First-principles data

## TaW$_{3}$SSe$_{7}$ [Cm, #8], neutral vacancy on the Se sublattice (site 2 of 7), 24-atom supercell
LDA results
remark: doubtful: the cells may differ in a second way, such as a distortion that only some of them made, so their differences needn't come from the stated change
DOS near E$_{F}$ (about ±0.4 eV): 0.160 states/eV per atom